DFT results

| compound | space group | system | method | remark | result |
|---|---|---|---|---|---|
| UFeC<sub>2</sub> | P4/nmm | - | r2SCAN meta-GGA | - | density of electronic states g(E) within roughly 0.4 eV on either side of the Fermi level 0.863 states/eV per atom |
| ordered AuIn<sub>0.5</sub>Al<sub>1.5</sub> | P-4m2 | - | vdW-DF3-opt2 | - | density of electronic states g(E) within roughly 0.4 eV on either side of the Fermi level 0.287 states/eV per atom |
| La<sub>2</sub>Co<sub>3</sub>PtAs<sub>4</sub> | P-4m2 | neutral Co antisite on the La site, periodic cell with 30 atoms | DFT (PBEsol) | - | density of electronic states g(E) within roughly 0.4 eV on either side of the Fermi level 0.666 states/eV per atom; spin polarisation near the Fermi level -13.84 %; cell spin magnetic moment 5.107 μ_B; maximum spin magnetic moment on a single atom 1.352 μ_B |
| Pd2Cu2Sn | C2/m | - | r2SCAN meta-GGA | - | density of electronic states g(E) within roughly 0.4 eV on either side of the Fermi level 0.379 states/eV per atom |
| Ca<sub>2</sub>Ir<sub>2</sub>GaSi | P4mm | - | r2SCAN meta-GGA | - | density of electronic states g(E) within roughly 0.4 eV on either side of the Fermi level 0.382 states/eV per atom |
| CaPdZn<sub>11</sub> | P-1 | neutral Zn-site vacancy (site 6 of 7), periodic cell with 26 atoms | r2SCAN meta-GGA | - | density of electronic states g(E) within roughly 0.4 eV on either side of the Fermi level 0.317 states/eV per atom |
| Yb<sub>3</sub>Si<sub>5</sub> | P31m | Sn replacing Si (3-fold site), 1 of 15 replaced | r2SCAN meta-GGA | doubtful | density of electronic states g(E) within roughly 0.4 eV on either side of the Fermi level 3.319 states/eV per atom |
| YAuSi | P-6m2 | neutral Si antisite on the Au site, periodic cell with 36 atoms | r2SCAN meta-GGA | - | density of electronic states g(E) within roughly 0.4 eV on either side of the Fermi level 0.461 states/eV per atom |